Computed values

[r2SCAN+U and HSE06] CaVSi2O7 (space group C2): high-frequency relative permittivity = 3.59, ε_ion = 9.48, RI = 1.89, Δn = 0.067, sub-bandgap reflectance = 0.095, electronic polarizability = 13.6 Å³ per formula unit
[HSE06] FeH₅NO₁₀P₃ (space group C2/c): high-frequency relative permittivity = 2.55, RI = 1.60, Δn = 0.059, sub-bandgap reflectance = 0.053, electronic polarizability = 18.1 Å³ per formula unit